Calculated properties

r²SCAN molecular dynamics gives one impact of a neutral 25 eV Ar atom on Si(100)-(2×1)-Cl (one per dimer atom) with 3.4 F per nm² in place of Cl (0° incidence (along the normal), aimed 0.1 Å from the top Si atom, passing an F 1.5 Å above the top at 0.58 Å and an Si at the top at 0.10 Å, slab temperature 0 K, depths from the uppermost host atom, positive into the slab) (remark: one trajectory, not a mean) a distance from the impinging particle to its closest neighbor after 1.2 fs of simulation time of 3.24 Å, a distance from the impinging particle to its closest neighbor after 7.1 fs of simulation time of 2.60 Å, a distance from the impinging particle to its closest neighbor after 13.1 fs of simulation time of 1.99 Å, a distance from the impinging particle to its closest neighbor after 19.7 fs of simulation time of 1.58 Å, a distance from the impinging particle to its closest neighbor after 21.3 fs of simulation time of 1.58 Å and a distance from the impinging particle to its closest neighbor after 30.3 fs of simulation time of 2.26 Å.
ωB97M-V/SMD//B3LYP-D4 predicts that NH3-promoted hydrolytic Ge-H bond rupture in the Ge(GeH3)3-H germanium cluster in water (microsolvated by 3 additional H2O, c(etchant) = 1 mol/L, direct path without an adduct) (remark: this method missed its lab check; the change with temperature is unreliable; ωB97M-V's barriers for Ge and SiGe are far above those from measured etch rates) has a maximum Gibbs energy rise from the reactants or any minimum to a later transition state at 80 °C of 160.6 kJ mol⁻¹ and a log10 of the Eyring rate constant per bond (s⁻¹) at 80 °C and 1 M etchant of -10.9.
DD-PBE0 on HSE06 geometries predicts that vanadium (V, which isn't a vacancy) on Hf's site in HfSiO4 (space group I41/amd) (charge -1, spin 1, about Cs symmetry, nucleus: O with 1 Si at 1.59 Å and 1 Hf at 2.00 Å, 2.7 Å from the atom with the most spin) has an isotropic ¹⁷O HFCC of -6.75 MHz, an axial component of the ¹⁷O hyperfine tensor, (A∥ − A_iso)/2 of -1.79 MHz, a ¹⁷O quadrupolar coupling constant CQ of -3.55 MHz and a local spin population from Voronoi analysis of 0.020 electrons.
TASK gives the Si-Si + S complex at a regular bond near the SiO2/Si(001) interface (in the amorphous SiO2, 0.2 Å away from interface 2) (remark: one site in one model; one charge is only metastable; includes a wider rearrangement of the stack; the same calculation in HSE06 missed its lab check) a thermodynamic transition level ε(+2/+1) relative to the Si valence band maximum of -0.45 eV, a thermodynamic transition level ε(+2/0) relative to the Si valence band maximum of -0.79 eV and a thermodynamic transition level ε(+1/0) relative to the Si valence band maximum of -1.14 eV.
TASK predicts that an In vacancy with added H near the interface of amorphous HfO2 on amorphous In2O3 (0.8 Å into the amorphous In2O3 from interface 1) (remark: one site in one model; a metastable level in HSE06; the glass itself may hold the carrier; involves a charge at which the stack's own anions bond to each other; the same calculation in HSE06 missed its lab check) has a thermodynamic transition level ε(+2/+1) relative to the valence band maximum of amorphous In2O3 of 0.63 eV.
HSE06 ΔSCF on r²SCAN+rVV10 geometries gives an O atom (in C10H26MoN3O; bonded to H and Mo; accepting 2 H bonds from O, donating an H bond to O) of the adsorbed product of the step O-Mo(NtBu)2(NMe2)* + H2O → O-Mo(NtBu)(NHtBu)(NMe2)(OH)* (earlier: Mo(NtBu)2(NMe2)2 binds at O-H and loses NMe2 as HNMe2) on α-cristobalite SiO2(101) with 4.9 single silanols per nm² (coverage 0.61 per nm²) (remark: not checked against measurements; the product may have lower forms) a shift in O 1s core ionisation energy relative to oxygen attached to 2 H in H2O gas of -3.47 eV.
HISS predicts that oxygen interstitial defect in a-In-Zn-O, In/Zn = 1/1 (at a site where it rests at charge 0 as a peroxide ion, with O bonded to Zn at 1.99 Å, In at 2.13 Å, Zn at 2.46 Å, and O bonded to Zn at 1.94 Å, In at 2.42 Å, Fermi level at the conduction band minimum, against ½O2) (remark: a learned potential made the glass; not checked against measurements, and a related check on crystals missed; a single hole may be bound too weakly; one site in one model; a lower form of another sort isn't counted) has a defect formation energy E^f[X^q] for q = -1 of -0.04 eV.
PBEsol predicts that a single C adatom on Zr(0001) (remark: not checked against measurements; the adatom is metastable, as it's lower once it enters or rearranges the surface) has an adatom adsorption energy, E_ads = E(slab+atom) − E(slab) − E(atom) of -8.794 eV.
LC-ωPBE-D3(BJ)/SMD//B3LYP-D4 gives the aqueous reaction between HF and SiF3-C(SiH3)3 (a cluster analogue of SiC or SiCO) that breaks the Si–C linkage (3 extra explicit H2O, [etchant] = 1 M, associative pathway) (remark: this method missed its lab check; the change with temperature is unreliable) a log10 of the Eyring rate constant per bond (s⁻¹) at 80 °C and 1 M etchant of -9.6.
binary-encounter-Bethe (BEB) theory on G0W0 levels//ωB97X-D3(BJ) predicts that gaseous Au(PF3) (name: (trifluorophosphine)gold) (remark: not checked against measurements) has a peak total electron-impact ionisation cross-section of 12.6 Å² and an electron energy at which the ionization cross section peaks of 90 eV.
HSE06 on r²SCAN geometries predicts that a Zn atom (bonded to 4 O at 1.92 to 2.04 Å) (the 3rd highest in coupling of 3 such) in a-InGaZnO (In:Ga:Zn = 5:1:3) (undefected host, quenched structure no. 5) (remark: such values missed their lab check; a learned potential made the glass) has a zinc-67 quadrupolar coupling C_Q of -22.0 MHz.
LDA gives polar orthorhombic (Pca21) Hf0.5Zr0.5O2 with Lu on 6.25% of the cation sites and compensating vacancies on 1.56% of the O sites ((111) film at +2% biaxial strain, one quasi-random Hf15Zr15Lu2O63 cell, lowest unconstrained path found for polarization reversal in 32 formula units) (remark: not checked against measurements) a ΔEsw (switching barrier) of 19.2 meV per formula unit.
PBEsol gives polar orthorhombic (Pca21) Hf0.5Zr0.5O2 with Tm on 6.25% of the cation sites and compensating vacancies on 1.56% of the O sites (stress-free, one quasi-random Hf15Zr15Tm2O63 cell, lowest unconstrained path found for polarization reversal in 32 formula units) (remark: not checked against measurements) a ΔEsw (switching barrier) of 38.4 meV per formula unit.
r²SCAN+rVV10 gives the band of the antisymmetric C-H stretch of CH3 bonded to Si (6 modes per cell) at the reacting site after the step Ge-H* + SiMe3(NMe2) → Ge-SiMe3* + HNMe2 on Ge(111) with each topmost Ge atom capped by a single H (A_cell = 1.2 nm²) (remark: the product may have lower forms) an intensity-weighted mean harmonic frequency of 3088 1/cm, a band position with Morse anharmonic correction of 2960 1/cm and a harmonic wavenumber ν̃ of the deuterated analogue (D instead of H) of 2283 1/cm.
r²SCAN+rVV10 gives a PtSSe/PtS2 van der Waals bilayer sliding from AbC AcB to AbC BaC stacking, upper PtSSe layer with Se facing PtS2, S facing vacuum and Pt in between (stacking written from the bottom layer up, anion sites capitalized, lattice mismatch fully accommodated by strain) (remark: not checked against measurements) an interlayer adhesion energy in AbC AcB stacking of 19.97 meV/Å^2, a sliding barrier per cell (AbC AcB start) of 26.84 meV per unit cell, a ΔEb/A for sliding out of AbC AcB stacking of 2.439 meV/Å^2, a sliding barrier per cell (AbC BaC start) of 16.49 meV per unit cell and a theoretical interlayer shear strength, sliding out of AbC AcB stacking of 570 MPa.
r²SCAN+rVV10 predicts that HCOOH adsorbed at the hydroxylated (111) facet of bixbyite-structured In2O3 bearing 3.4 bridging OH groups per nm² (non-dissociative adsorption, θ = 0.56 nm⁻²) (remark: at best metastable, as a reacted form is lower in r2SCAN+rVV10) has a shortest interfacial O-In bond, adsorbate O to substrate In of 2.12 Å, a shortest interfacial C-O bond, adsorbate C to substrate O of 1.42 Å, a shortest O-H···O hydrogen bond length, from the adsorbate's H to the acceptor of 1.75 Å, a largest change in d(C–O) from the free to the adsorbed molecule of 0.140 Å, a largest change in d(O–H) from the free to the adsorbed molecule of 0.027 Å and a largest change in d(C–H) from the free to the adsorbed molecule of 0.002 Å.
r²SCAN+rVV10 predicts that HfO2:Sr,W (3.12 and 3.12 cat%, respectively) in the monoclinic P21/c phase (cell and ions relaxed to zero stress, single Hf30SrWO64 SQS cell) has a lattice parameter β of the monoclinic cell of 99.1 deg and an average volume per cation of 34.41 Å³.
TASK gives an O-vacancy defect with NH added, near the a-SiO2/a-InGaZnO4 heterointerface (in the amorphous InGaZnO4, 1.3 Å away from interface 1) (remark: one site in one model; the glass itself may hold the carrier; the passivant doesn't stay bonded at the defect; the defect moves or rebonds away from this site; an unsure charge correction; the same calculation in HSE06 missed its lab check) a thermodynamic transition level ε(+6/0) relative to the valence band maximum of amorphous InGaZnO4 of 0.36 eV.
harmonic transition-state theory on RPBE//rev-vdW-DF2 predicts that the elementary step RhCl(CO)2(ads) → RhCl(CO)(ads) + CO(ads) on MnP-structured RhSi(011) (cell axes b < a < c) terminated by Si, at Si precoverage of 12.6 nm⁻² (lateral cell area: 1.58 nm²) (remark: the surface itself rearranges; an adsorbed state may be short-lived; it may split as it lands; the search may have missed a lower arrangement of the layer; only an estimate, as no saddle converged; may be too fast, as any rise to the separated fragments isn't counted) has a base-10 logarithm of the forward reaction rate constant in s⁻¹ at 200 °C of 3.8, a base-10 logarithm of the forward reaction rate constant in s⁻¹ at 300 °C of 5.6 and a base-10 logarithm of the forward reaction rate constant in s⁻¹ at 400 °C of 6.8.
r²SCAN ΔSCF gives a Ga atom (neighbours O at 1.80, 1.83, 1.89 and 1.91 Å; nearest metal Ga at 3.01 Å) in amorphous In-Ga-Zn oxide (In:Ga:Zn = 1:4:1) (defect-free, quenched sample 6) (remark: not checked against measurements; a learned potential made the glass) a Ga 2p chemical shift in binding energy, referenced to the average of all Ga sites in the defect-free film of 0.21 eV.
a mean-field microkinetic model on optB88-vdW//rev-vdW-DF2 (worse than guessing on published processes) predicts that thermal ALD of Mo on Mo(321) from MoO2(acac)2, then NH3 (doses: 10 Pa for 2 s then 100 Pa for 10 s, with 5 s purges, acac: acetylacetonate) (remark: this model missed its lab check; every site acts as a step edge in the model; the precursor already loosens a ligand as it lands; the model has no sink for the precursor's carbon, so any that stays limits growth; saturation is unsure, as dense layers rebuild the surface; no growth of Mo, with solid C favoured; that may be false, as this functional puts deposition too far uphill) has a net Mo deposition per ALD cycle at 100 °C of 0.00 atoms/nm², a net Mo deposition per ALD cycle at 200 °C of 0.00 atoms/nm², a net Mo deposition per ALD cycle at 300 °C of 0.00 atoms/nm² and a net Mo deposition per ALD cycle at 400 °C of 0.0052 atoms/nm².
HSE06 on r²SCAN geometries predicts that an O atom (bonded to 3 Ga at 1.88 to 2.05 Å) in a-InGaZnO (In:Ga:Zn = 3:2:1) (undefected host, quenched structure no. 3) (remark: such values missed their lab check; a learned potential made the glass) has an electric quadrupole coupling constant C_Q of the O-17 nucleus of 4.95 MHz.
HISS gives V_Al near the SiO2/Al0.25Ga0.75N interface on the polar faces of Al0.25Ga0.75N (0.6 Å into the Al0.25Ga0.75N from interface 1, the metal face, (0001), of Al0.25Ga0.75N against SiO2, at a site bonded to 3 N + 1 O) (remark: one site in one model; the defect moves or rebonds away from this site; includes a wider rearrangement of the stack; not converged with the cell's size; the same calculation in HSE06 missed its lab check) a trap energy ET − EV for the +4/+3 transition, with respect to the Al0.25Ga0.75N valence band of 0.43 eV and a trap energy ET − EV for the +3/+2 transition, with respect to the Al0.25Ga0.75N valence band of 1.51 eV.
r²SCAN on HSE06 geometries predicts that Hg on Si's site in β-Si3N4 (space group P63/m) (charge -3, spin 1/2, about Cs symmetry, nucleus: N with 3 Si at 1.74 to 1.75 Å, 3.33 Å from the atom with the most spin, mean of 2 alike) (remark: this charge is never the stable one; in a test radical the isotropic part was over 25% off the all-electron value) has a ¹⁴N Fermi contact hyperfine constant of 3.96 MHz and an axial part b of the ¹⁴N hyperfine interaction (A∥ = a_iso + 2b) of 1.04 MHz.